K₂BiNbO₆ (Fm3̄m); DFT-PBE; Poisson's ratio νH in the Hill approximation: 0.154; longitudinal acoustic velocity (polycrystalline average): 6.200 km s⁻¹; polycrystalline transverse sound velocity: 3.963 km s⁻¹; elastic Debye temperature θD: 533.2 K
SnC (F4̄3m), same cell size and shape as TiC; optB88-vdW; Poisson's ratio νH in the Hill approximation: 0.344; longitudinal acoustic velocity (polycrystalline average): 7.226 km s⁻¹; polycrystalline transverse sound velocity: 3.527 km s⁻¹; elastic Debye temperature θD: 498.9 K
cubic perovskite PbSnO₃ (Pm3̄m); DFT-PBE; Poisson's ratio νH in the Hill approximation: 0.269; longitudinal acoustic velocity (polycrystalline average): 5.369 km s⁻¹; polycrystalline transverse sound velocity: 3.020 km s⁻¹; elastic Debye temperature θD: 415.8 K
KLaZr2O6 (Fm-3m); DFT-r2SCAN; Poisson's ratio νH in the Hill approximation: 0.270; longitudinal acoustic velocity (polycrystalline average): 7.447 km s⁻¹; polycrystalline transverse sound velocity: 4.180 km s⁻¹; elastic Debye temperature θD: 572.2 K
MgCu2-type Pt₂Y; DFT (LDA); Poisson's ratio νH in the Hill approximation: 0.299; longitudinal acoustic velocity (polycrystalline average): 4.647 km s⁻¹; polycrystalline transverse sound velocity: 2.490 km s⁻¹; elastic Debye temperature θD: 316.2 K
cubic Rb₂Se; r²SCAN+D3(BJ); Poisson's ratio νH in the Hill approximation: 0.323; longitudinal acoustic velocity (polycrystalline average): 2.768 km s⁻¹; polycrystalline transverse sound velocity: 1.415 km s⁻¹; elastic Debye temperature θD: 135.4 K
rock-salt PbSe (Fm3̄m); DFT-PBEsol; Poisson's ratio νH in the Hill approximation: 0.263; longitudinal acoustic velocity (polycrystalline average): 3.328 km s⁻¹; polycrystalline transverse sound velocity: 1.886 km s⁻¹; elastic Debye temperature θD: 203.2 K; vs expt.: Poisson's ratio 0.29 (rock salt, ultrasonic sound velocity), longitudinal speed of sound 3220 m/s (NaCl type), transverse speed of sound 1760 m/s (NaCl type), Debye temperature 138 K (cubic, single crystal)
rock-salt InN (Fm-3m), on the lattice of HfN; optB88-vdW; Poisson's ratio νH in the Hill approximation: 0.291; longitudinal acoustic velocity (polycrystalline average): 7.232 km s⁻¹; polycrystalline transverse sound velocity: 3.927 km s⁻¹; elastic Debye temperature θD: 577.6 K; vs expt.: unstrained InN (P63mc): Debye temperature 660 K (298 K)
B2 AuMg (Pm3̄m); DFT-PBEsol; Poisson's ratio νH in the Hill approximation: 0.344
cubic BaNbO₃; DFT-PBEsol (remark: doubtful: two programs disagree under PBEsol); Poisson's ratio νH in the Hill approximation: 0.281; longitudinal acoustic velocity (polycrystalline average): 6.791 km s⁻¹
SrSnO₃ (Pm3̄m), same cell size and shape as SrRuO₃; DFT-PBEsol; Poisson's ratio νH in the Hill approximation: 0.293; longitudinal acoustic velocity (polycrystalline average): 7.764 km s⁻¹; polycrystalline transverse sound velocity: 4.197 km s⁻¹; elastic Debye temperature θD: 609.6 K
B3 AlSb; DFT-PBEsol; Poisson's ratio νH in the Hill approximation: 0.273; empirical-model Hv: 4.391 GPa; longitudinal acoustic velocity (polycrystalline average): 4.683 km s⁻¹; polycrystalline transverse sound velocity: 2.618 km s⁻¹; elastic Debye temperature θD: 282.1 K; vs expt.: Poisson's ratio 0.26 (polycrystal, 298 K), microindentation hardness 400 kgf/mm² (zinc blende, 20 g load, PMT-3 microhardness tester), longitudinal speed of sound 4.91 km/s, transverse speed of sound 2.84 km/s, Debye temperature 292 K (referred to 0 K)
Ti₄PdPt₃Si₄ (P4̄3m); DFT-PBEsol; Poisson's ratio νH in the Hill approximation: 0.321; longitudinal acoustic velocity (polycrystalline average): 5.691 km s⁻¹; polycrystalline transverse sound velocity: 2.924 km s⁻¹; elastic Debye temperature θD: 382.7 K
antiperovskite Sc₃SnC; DFT-PBEsol; Poisson's ratio νH in the Hill approximation: 0.183; longitudinal acoustic velocity (polycrystalline average): 6.813 km s⁻¹; polycrystalline transverse sound velocity: 4.245 km s⁻¹; elastic Debye temperature θD: 531.7 K
zinc-blende CuBr; GFN1-xTB (tight binding); Poisson's ratio νH in the Hill approximation: 0.394; longitudinal acoustic velocity (polycrystalline average): 3.703 km s⁻¹; polycrystalline transverse sound velocity: 1.552 km s⁻¹; elastic Debye temperature θD: 179.9 K; vs expt.: longitudinal speed of sound 3.33 km/s (single crystal, low temperature, resonant Brillouin scattering), Debye temperature 207 K (300 K)
Heusler Ru₂HfSn; AM05; Poisson's ratio νH in the Hill approximation: 0.265; longitudinal acoustic velocity (polycrystalline average): 5.462 km s⁻¹; polycrystalline transverse sound velocity: 3.088 km s⁻¹; elastic Debye temperature θD: 403.9 K